Simulation summary

monoclinic yttrium gallium silicide (Y2Ga2Si) (space group C2/m, monoclinic) / r2SCAN meta-GGA / ΔHf -0.75 eV atom⁻¹
orthorhombic BaCeAuTeSe2 (space group Cmcm, orthorhombic) / r2SCAN+rVV10 / ΔHf -1.65 eV atom⁻¹